crystal	symmetry	method	reflectance (450 nm) [%]	reflectance (550 nm) [%]	reflectance (633 nm) [%]	reflectance (650 nm) [%]
BaSr2Au2	P4/mbm	r²SCAN	41	58	62	63
Ga₂Au₃La	C2/m, no. 12	r²SCAN	47	58	64	64
GaRh₂Fe₄Si	P-4m2, no. 115	r²SCAN	45	57	63	63
Al₈NiSc₂	P4/mmm, no. 123	r²SCAN	59	57	55	55
Au₂BaSi	I-42d, no. 122	r²SCAN	40	42	48	50
InZn₅Sr₆	Cmmm, no. 65	r²SCAN	64	63	62	62
Fe3Co4Ge	P4/mmm	r²SCAN	53	55	60	59
Cr₂B	C2/m, no. 12	r²SCAN	59	59	59	59
Tc₂C	P6₃/mmc, no. 194	r²SCAN	63	61	54	53
orthorhombic UB₂C	-	r²SCAN	45	45	48	48
TiBa₂Se₃S	Immm, no. 71	r²SCAN+rVV10	28	37	40	41
ordered Ca₄As₂.₅P₀.₅	I-4, no. 82	r²SCAN+rVV10	33	21	15	13
Al₂Ga₄Mg₃	C2/m, no. 12	r²SCAN	71	68	61	60
AlRhRuZr	F-43m, no. 216	r²SCAN	39	43	54	54
ZnPtSb	F-43m, no. 216	r²SCAN	42	40	46	49
NbHfBa₂N₄	P4mm, no. 99	r²SCAN	20	14	12	11